{"formula": "Mo4AlGeC2", "sg": "P-6m2", "case": "Ga_{Ge}, 1 out of 4", "xc": "r2SCAN", "substitution energy [eV]": -0.36}
{"formula": "Ti3Nb13", "sg": "Amm2", "case": "Sn substituting for Nb (site 3 of 7), 1 in 26", "xc": "PBEsol", "substitution energy [eV]": -0.81}
{"formula": "Zr3Pd4P4", "sg": "Immm", "case": "S substituting for P (8-fold site), 1 in 12", "xc": "HSE06", "substitution energy [eV]": 0.29}
{"formula": "fluorite-type PtSn2", "sg": "Fm-3m", "case": "Ru_{Sn}, 1 out of 16", "xc": "r2SCAN", "remark": "doubtful", "substitution energy [eV]": 1.74}
{"formula": "HfTeH2", "sg": "R3m", "case": "Sb_{Te}, 1 out of 16", "xc": "r2SCAN", "remark": "doubtful", "substitution energy [eV]": 1.33}
{"formula": "K5PdO2I", "sg": "P4/mmm", "case": "Sr_{K} (14-fold site), 1 out of 20", "xc": "r2SCAN", "substitution energy [eV]": -0.48}
{"formula": "InGaSn2", "sg": "P4/mmm", "case": "Zn_{In}, 1 out of 8", "xc": "LDA", "remark": "doubtful: it includes the strain energy of another functional's geometry", "substitution energy [eV]": 1.01}
{"formula": "Tl2Pt2O7", "sg": "Fd-3m", "case": "Cd substituting for Tl, 1 in 8", "xc": "vdW-DF-C09", "remark": "doubtful: it includes the strain energy of another functional's geometry", "substitution energy [eV]": -0.27}
{"formula": "AgAl", "sg": "Fmm2", "case": "Cu_{Ag} (site 2 of 4), 1 out of 12", "xc": "r2SCAN+SOC", "substitution energy [eV]": -0.13}
{"formula": "Li3SbS4", "sg": "I-42m", "case": "W_{Sb}, 1 out of 8", "xc": "r2SCAN-L", "remark": "doubtful: it includes the strain energy of another functional's geometry", "substitution energy [eV]": -0.58}
{"formula": "PbCdSn2Te4", "sg": "P2/m", "case": "Ga_{Pb}, 1 out of 4", "xc": "LAK", "remark": "doubtful: it includes the strain energy of another functional's geometry", "substitution energy [eV]": 0.93}
{"formula": "Ge6SSe3Te2", "sg": "P1", "case": "Sb_{Te} (site 2 of 2), 1 out of 8", "xc": "PET-MAD-S 1.6 (machine-learned potential)", "substitution energy [eV]": 0.58}
{"formula": "tetradymite-type Sb2SeTe2", "sg": "R-3m", "case": "Mo substituting for Sb, 1 in 14", "xc": "mBEEF", "remark": "doubtful: it includes the strain energy of another functional's geometry", "substitution energy [eV]": 0.21}
{"formula": "CdIn2O4", "sg": "I41/amd", "case": "Ta_{In}, 1 out of 8", "xc": "PBEsol", "remark": "doubtful", "substitution energy [eV]": -2.15}
{"formula": "GaAlSb2", "sg": "I-42d", "case": "Hg_{Al}, 1 out of 10", "xc": "GAM", "remark": "doubtful: it includes the strain energy of another functional's geometry", "substitution energy [eV]": 0.25}
{"formula": "Ti2Rh", "sg": "I4/mmm", "case": "Sb_{Ti}, 1 out of 18", "xc": "r2SCAN", "substitution energy [eV]": 0.11}